Computed values

With HSE, we obtain for the (100) face of YIrO4 (P21/c) (O-terminated, with Y, O and IrO beneath, from the bulk band edges) an electron affinity of 4.06 eV.

With r²SCAN, we obtain for the (20-1) surface of Y2Cr2C3 (C2/m) (ending in Y over C) a work function of 3.21 eV.

With DD-RSH-CAM, we obtain for La vacancy in La2OSeF2 (R-3m) (site 6c at 0 0 0.13) (remark: further charges may be stable) a transition level above valence band (+1/-3) of 1.55 eV and a transition level below conduction band (+1/-3) of 2.96 eV.

Calculations on Ag and Co on each other's sites in AgCo2S4 (Fd-3m) (charge: 0) with r²SCAN yield an energy to exchange two nearby atoms of 1.19 eV.

With r²SCAN, we obtain for a neutral V_{Pd} center in CaPd5P2 (Immm) (site 8l at 0 0.2 0.35, Pd-rich) a formation energy of 1.11 eV.

With HSE, we obtain for the Mg_{Hf}-F_{O} associate in polar orthorhombic hafnia (Pca21) (remark: the host may rearrange around F_O–Mg_Hf(+2); a lower state of F_O–Mg_Hf(+2) may be missing; the host may rearrange around Mg_Hf(+1)) a binding energy (positive if they attract) (Fermi level at the host's own trapped hole's level) of 0.43 eV.

With r²SCAN, we obtain for the (001) face of NbSiSb (P4/nmm) (Sb-terminated, with Nb beneath) a work function of 4.89 eV.

With r²SCAN+rVV10, we obtain for a random alloy of Pb0.75Fe0.25S (Fm-3m) (remark: The cell didn't keep the structure that is given, since its atoms lie 0.40 Å (rms) from their sites and it was strained by 4%, so its values are those of a distorted form) a mean lengths of the given structures bonds (Pb–S) of 2.98 Å and a mean lengths of the given structures bonds (Fe–S) of 2.81 Å.

With r²SCAN+rVV10 with HSE06 band edges, we obtain for a S_{i} center in palladium thiophosphate (P-3m1) (in the growth that favours it most) a formation energy with Fermi level in mid gap of 1.48 eV.

With r²SCAN, we obtain for the (10-11) face of Ti3Ni4 (R-3) (Ni-terminated, with Ti2Ni beneath and, on the other side, Ni-terminated, with Ti beneath) a mean surface energy of 2.34 J/m² and a mean tensile surface stress averaged over directions of 2.0 N/m.

With r²SCAN with HSE06 band edges, we obtain for a H_{i} center in Cu2CdSiTeSe3 (Cm) a transition level above valence band (+1/-1) of 0.66 eV and a transition level below conduction band (+1/-1) of 0.71 eV.

Calculations on N on S's site in ZnS (P3m1) (site 1b at 1/3 2/3 0.84, in the growth that favours it most) with r²SCAN with HSE06 band edges (remark: further charges may be stable) yield a formation energy with Fermi level at valence band top (charge +1) of 2.83 eV and a formation energy with Fermi level at valence band top (charge -1) of 3.17 eV.